monoclinic ThLaN2I (P21/m) by MACE-MPA-0 (machine-learned potential) (remark: without LO-TO splitting) -> highest phonon wavenumber at q = 0 (without LO–TO splitting) 552 1/cm
orthorhombic Nb3ZrC4 (Pmmm) by PBEsol -> E_form -0.71 eV atom⁻¹
monoclinic ordered RaMg2Se2.5S0.5 (C2) by PBEsol -> E_form -1.50 eV atom⁻¹
double perovskite TaErBa2O6 by LDA+U -> volume 14.4 A^3/atom
Sn2SSe3 (C2/m) by LDA -> theoretical band-gap energy 0.24 eV
tetragonal HgRbCsO2 (I4mm) by r²SCAN -> lowest ω_opt(Γ) (< 0 if imaginary) 52.48 1/cm, average κL at 300 K 1.035 W m⁻¹ K⁻¹, lattice thermal conductivity perpendicular to the c axis at 300 K 0.920 W m⁻¹ K⁻¹, lattice contribution to the c-axis thermal conductivity at 300 K 1.265 W m⁻¹ K⁻¹, average lattice thermal conductivity of the isotopically pure crystal at 300 K 1.037 W m⁻¹ K⁻¹
rhombohedral ordered In0.2Ga0.8N (R3m) by HSE06 -> theoretical band-gap energy 1.80 eV; vs lab value: In0.2Ga0.8N (alloy, P63mc): band gap = 2.4 eV (film, 298 K, n-type, corrected for Fermi energy using interpolated electron mass, resonant Raman scattering)
NaLi2MoF6 (R-3) by MACE-MPA-0 (machine-learned potential) -> bulk modulus 50 GPa